Simulation summary

1. RuSi (space group Pm$\bar{3}$m), Si vacancy migration, self-diffusion, rich limits set by the pure elements or spontaneous vacancies, ignoring other compounds: PBEsol on r²SCAN geometries (remark: the same calculation in r2SCAN missed its lab check; diffusion in real samples may be far faster) Q with thermal equilibrium vacancies (Ru-rich limit) 1.96 eV, Q with thermal equilibrium vacancies (Si-rich limit) 2.88 eV
2. Al$_{0.25}$Ga$_{0.75}$N coherently grown on (0001)-oriented GaN, Ga atom (bonded to 3 N at 1.93 to 1.94 Å; 2.0 Å from the defect's centre; 6.2 Å into the GaN from the interface at the Ga face (0001) of GaN) at an N vacancy (charge +1; 6.2 Å into the GaN from the interface at the N face (000-1) of GaN) in a stack: r²SCAN ΔSCF on HSE06 geometries (remark: atoms' shifts narrowly missed their lab check; one small model of the interface; the alloy is an ordered stand-in) Ga 2p core-level shift (CLS) referenced to the same atom in the defect-free cell 0.53 eV
3. hafnon (HfO$_4$Si), B$_\text{Si}$–B$_\text{Si}$ complex, charge -1, spin 1/2, about C1 symmetry, nucleus: O with 1 B at 1.63 Å and 2 Hf at 2.31 to 2.32 Å, with the most spin: r²SCAN on HSE06 geometries (remark: this charge is never the stable one; in a test radical the isotropic part was over 25% off the all-electron value) isotropic hyperfine parameter a for ¹⁷O -91.9 MHz, A$_{dip}$(¹⁷O) (A∥ = A$_{iso}$ + 2A_dip) -110 MHz
4. clean TiN(100) surface, surface Ti atom (bonded to 5 N, and to Cl of the adsorbate; level with the adsorbate-free surface's top heavy atom; one of 4 alike) beside the adsorbed product of the step TaCl5 → TaCl4* + Cl*, coverage 0.86 per nm²: r²SCAN on r²SCAN+rVV10 geometries (remark: the product may have lower forms) atoms-in-molecules (AIM) charge on Ti in the ground state 1.79 e, final-state partial charge on Ti from Bader analysis, including the charge of the core hole 1.42 e, peak-to-peak variation of the initial-state titanium 2p3/2 shift among like atoms 0.08 eV
5. clean GaAs (111)B substrate with the (2×2) surface structure, neutral Te atom on As's site, 1.66 nm² cell: rev-vdW-DF2//r²SCAN+rVV10 (remark: r2SCAN+rVV10 missed its lab check; the dopant has lost some of that site's bonds) surface segregation energy from the fifth atomic layer to an adatom-bearing site (negative if favourable) -0.39 eV
6. Y/H co-substituted polar orthorhombic Hf$_{0.5}$Zr$_{0.5}$O$_2$, Y at 6.25% of the cation sublattice and H at 3.12% of the anion sublattice, stress-free, one quasi-random Hf15Zr15Y2O62H2 cell, single domain, axis 1 the long one and 3 along the polarization as counted from fluorite: DFT-LDA (remark: not checked against measurements) e$_{33}$ -1.55 C/m2, e$_{31}$ -1.02 C/m2, e$_{32}$ -1.46 C/m2, e$_{15}$ -0.11 C/m2, e$_{24}$ 0.70 C/m2
7. Ge$_4$S$_3$Se (space group P$\bar{1}$), Pt$_\text{Ge}$, an ordered alloy, on the 2i site with 2 S + 1 Se neighbours at a mean 2.48 Å, with the pure elements as reservoirs: HSE (remark: a hybrid suits this metal reservoir poorly; not checked against measurements) midgap formation energy 0.41 eV, equilibrium charge state for a mid-gap Fermi level 0.00 e, defect formation energy at the valence band maximum (q = +1) 0.36 eV, defect formation energy at the valence band maximum (q = 0) 0.41 eV, defect formation energy at the valence band maximum (q = -2) 2.11 eV
8. B1 MgO, Vac$_\text{O}$–N$_\text{O}$ complex, charge +2, spin 1/2, about C2 symmetry: PBEsol on HSE06 geometries summed spin population Σρ(Mg) 0.04 electrons, summed spin population Σρ(N) 0.70 electrons, summed spin population Σρ(O) 0.26 electrons
9. gas-to-solid reaction Mo(N(CH$_3$)$_2$)4(g) + 6 SiH$_2$I$_2$(g) → MoSi$_2$(s) + 4 SiHI$_3$(g) + 4 CH$_3$NCH$_2$(g) + 6 H$_2$(g): optB88-vdW//rev-vdW-DF2 (remark: this method missed its lab check, putting depositions too far uphill) ΔE$_{elec}$ of reaction 1.92 eV, ΔG$_{rxn}$ (200 °C, each gas at 1 bar) -3.01 eV, ΔG$_{rxn}$ (300 °C, each gas at 1 bar) -3.88 eV, ΔG$_{rxn}$ (400 °C, each gas at 1 bar) -4.76 eV
10. a-GaZnO (Ga:Zn = 1:2), O atom (bonded to 1 Ga and 2 Zn; 2.79 Å from the defect) at an O vacancy holding two H (charge 0; as two H on metals; the missing O was bonded to 1 Ga and 3 Zn; nearest metals Ga at 1.8 Å, Zn at 2.1 Å, Zn at 2.2 Å, Zn at 3.1 Å and Zn at 3.2 Å): HSE06 on r²SCAN geometries (remark: such values missed their lab check; a learned potential made the glass; includes a lasting rearrangement of the glass) C_Q(¹⁷O) 5.83 MHz
11. amorphous InGaZnO4 with 6.9 OH per nm², band of the rock of CH3 bonded to C (mixed with the rock of CH2 bonded to C and N; the higher in wavenumber of 2 such; one mode per cell) at the reacting site before the step O-H* + O-SiH2(NEt2)* → (O)2SiH2* + HNEt2 (earlier: SiH2(NEt2)2 binds at O-H and loses NEt2 as HNEt2), 1.2 nm² cell: GGA-PBEsol (remark: such values missed their lab check in r2SCAN+rVV10; one small patch, and a learned potential made the glass) ω$_{harm}$ 1085 1/cm
12. a shorted capacitor of polar (Pca21) ZrO2 (001) between Ti-ended TiN(111) electrodes, 10 cation planes thick, rock-salt TiN strained to fit the film, abrupt single-domain model, polarization counted from cubic fluorite: r²SCAN+rVV10 (remark: this method missed its lab check; a band edge is near the Fermi level in r2SCAN+rVV10, so carriers may spill into the film; includes any change in the interface's bonding) effective screening length λ 0.066 angstrom